Computed values

[r2SCAN+U] Sr7Cu16PdO24 [Pmm2]: crystallographic density Dx = 5.48 g cm⁻³
[r2SCAN] AsB3P2(11-21) surface [P3m1, #156] (remark: may be polar): surface energy per unit area = 1.8 J/m2
[r2SCAN] In6O18TeW2(10-11) surface [P321, #150]: surface energy per unit area = 1.1 J/m2
[r2SCAN] W3Ge [Cmcm]: crystallographic density Dx = 15.57 g cm⁻³, energy above the lowest-energy combination of other phases = 189 meV per atom, cohesive energy (E_coh) = 6.76 eV/atom, N(EF) = 0.31 per eV per atom